Calculated properties

trimethylsilylated α-cristobalite SiO2(101) (2.4 OSiMe3/nm², 2.4 OH/nm²), N atom (in a molecule with no bond to the surface; bonded to 2 C; accepting an H bond from O) of intact adsorbed imidazole, 0.61 nm⁻² coverage by r2SCAN+rVV10 (remark: one of several forms of this termination) → shortest N–C bond length 1.32 Å, longest N-C bond distance 1.37 Å, r(H···A) as hydrogen-bond acceptor from O–H 1.72 Å, height along the surface normal, measured from the adsorbate-free slab's topmost heavy atom -1.1 Å
hydroxylated monoclinic HfO2(-111), with 2.3 terminal OH, 2.3 bridging OH and 2.3 H2O per nm², N atom (bonded to 2 C and Hf; one of 3 alike) of intact adsorbed Hf(NEtMe)4, coverage 0.76 per nm² by r2SCAN+rVV10 (remark: at best metastable, as a reacted form is lower; a bond of the surface opens) → shortest N–C bond length 1.45 Å, longest N-C bond distance 1.46 Å, bonded N–Hf distance 2.06 Å, height along the surface normal, measured from the adsorbate-free slab's topmost heavy atom 2.3 Å